First-principles data

| Crystal | Symmetry | System | Theory | Remark | Result | experimental value |
|---|---|---|---|---|---|---|
| WC-type VN | - | - | DFT-PBE | - | mean carrier speed at the Fermi energy 2.434 10⁵ m/s | - |
| SnSbBr | P3m1 | - | DFT-r2SCAN | - | mean carrier speed at the Fermi energy 3.038 10⁵ m/s | - |
| Gd2SeP | R-3m | +1% biaxial strain in the (0001) plane | DFT-PBE | - | mean carrier speed at the Fermi energy 3.958 10⁵ m/s; largest on-site spin moment 6.931 μB | - |
| alpha′-Ag3In | - | - | DFT-r2SCAN | doubtful | mean carrier speed at the Fermi energy 13.01 10⁵ m/s | - |
| L12 PtCu3 | - | - | DFT-PBE | doubtful | mean carrier speed at the Fermi energy 5.194 10⁵ m/s | - |
| Li2AgPd | Fm-3m | - | DFT (LDA) | doubtful | mean carrier speed at the Fermi energy 9.317 10⁵ m/s | - |
| CuAlO2 | P3m1 | - | PBE+D3 | - | mean carrier speed at the Fermi energy 1.130 10⁵ m/s | - |
| RuRh | R-3m | -1.5% biaxial strain in the (11-20) plane | revTPSS | - | mean carrier speed at the Fermi energy 6.238 10⁵ m/s; mean in-plane normal stress in the tension-positive convention -11.19 GPa | - |
| HfN | P6_3mc | - | WC | doubtful | mean carrier speed at the Fermi energy 4.169 10⁵ m/s | - |
| hcp Hf | - | - | DFT-PBE | doubtful | mean carrier speed at the Fermi energy 3.631 10⁵ m/s | - |
| PtMn3 | Pm-3m | - | DFT (LDA) | doubtful | mean carrier speed at the Fermi energy 2.934 10⁵ m/s | - |
| CoPt | Pm-3m | - | DFT-PBE | doubtful | mean carrier speed at the Fermi energy 2.404 10⁵ m/s | - |
| ZnSnN2 | P-6m2 | - | r2SCAN+D3(BJ) | - | mean carrier speed at the Fermi energy 2.898 10⁵ m/s | - |
| FeCoPtNi | Pmmm | -0.8% uniaxial strain along [001] | DFT-PBEsol | doubtful | mean carrier speed at the Fermi energy 3.407 10⁵ m/s; applied uniaxial stress (σ > 0 for tension) -1.770 GPa | - |
| CdHgSTe | P4/mmm | on the lattice of GeHgSTe | DFT-PBE | doubtful | mean carrier speed at the Fermi energy 7.475 10⁵ m/s | - |
| niccolite (NiAs) | - | +2.25% uniaxial strain along [11-20], other dimensions held | DFT-PBE | doubtful | mean carrier speed at the Fermi energy 5.113 10⁵ m/s | - |
| Ni3Fe | Fm-3m | - | DFT-PBEsol | - | mean carrier speed at the Fermi energy 2.427 10⁵ m/s; largest on-site spin moment 2.854 μB | Ni3Fe (Cu3Au type, Pm-3m): ordered moment 2.99 μB (for Fe, ordered state) |
| CoSe | P6_3/mmc | -1.2% uniaxial strain along [0001] | DFT-PBEsol | doubtful | mean carrier speed at the Fermi energy 3.313 10⁵ m/s | - |
| CoAl3 | Pm-3m | -1.2% uniaxial strain along [111] | DFT (LDA) | doubtful | mean carrier speed at the Fermi energy 5.530 10⁵ m/s | - |
| LaReZn2 | P4/mmm | - | DFT-r2SCAN | - | mean carrier speed at the Fermi energy 3.289 10⁵ m/s | - |
| InAs | P4/mmm | on the lattice of InSb | vdW-DF-C09 | doubtful | mean carrier speed at the Fermi energy 10.22 10⁵ m/s | - |
| TiTaRu2 | Fm-3m | on the lattice of TiTaMo2 | DFT-PBEsol | - | mean carrier speed at the Fermi energy 3.047 10⁵ m/s | - |
| Ge | P63/mmc | - | DFT-PBEsol | doubtful | mean carrier speed at the Fermi energy 12.60 10⁵ m/s | - |
| hexagonal close-packed Re | - | +0.8% uniaxial strain along [1-100] | DFT (LDA) | doubtful | mean carrier speed at the Fermi energy 4.960 10⁵ m/s | - |
| PdCoOS | R3m | -1% biaxial strain in the (11-20) plane | LAK | - | mean carrier speed at the Fermi energy 5.425 10⁵ m/s; strain energy E_s 2.923 meV/atom; mean in-plane normal stress in the tension-positive convention -3.367 GPa | - |
| Pt2CuAl | P4/mmm | +2.4% uniaxial strain along [001] | DFT-PBE | doubtful | mean carrier speed at the Fermi energy 5.563 10⁵ m/s | - |
| Ga2AsBi | P-4m2 | - | DFT-r2SCAN | doubtful | mean carrier speed at the Fermi energy 9.818 10⁵ m/s | - |
| Se | Pmma | +1.2% biaxial strain in the (100) plane | vdW-DF2 | doubtful | mean carrier speed at the Fermi energy 8.733 10⁵ m/s | - |
| GaSi2 | P-3m1 | - | PW91 | - | mean carrier speed at the Fermi energy 11.99 10⁵ m/s | - |
| GePbCSn | P3m1 | - | DFT-PBE | - | mean carrier speed at the Fermi energy 3.764 10⁵ m/s | - |
| In2Pb | Fm-3m | - | DFT-PBE | - | mean carrier speed at the Fermi energy 6.722 10⁵ m/s | - |
| PrLuAgZn | P4mm | - | WC | - | mean carrier speed at the Fermi energy 0.805 10⁵ m/s | - |